DFT results

## Na2YAgI2Br4 (P1)
MACE-MPA-0 (machine-learned potential) results
remark: doubtful: the cell and its end members may not have kept one structure
energy of mixing from Na2YAgI6 and Na2YAgBr6 in the R3 structure: -4.195 meV/atom